{"compound": "CO on amorphous SiO2 with 4.1 OH/nm²", "system": "molecular adsorption, coverage 0.69 nm⁻²", "method": "r2SCAN+rVV10", "remark": "one small patch, and a learned potential made the glass; the surface is metastable, as it has a lower form", "deformation energy of the surface [eV]": 0.01, "molecular deformation energy on adsorption [eV]": 0.00, "interaction energy between the distorted adsorbate and distorted surface [eV]": -0.34, "nonlocal dispersion contribution to the adsorption energy [eV]": -0.11, "change in zero-point energy upon adsorption [eV]": 0.03, "highest normal-mode wavenumber of the adsorbate in the harmonic approximation [cm⁻¹]": 2225}